PET-OMat-S (machine-learned potential) run on Co2OTe (P3m1) (remark: doubtful: it relaxed to a cell whose proportions differ from the given one's by over 8%) finished: atomic volume = 17 Å^3/atom
DFT (r2SCAN) run on Sr2TaSnO6 (Fm-3m) finished: atomic volume = 14 Å^3/atom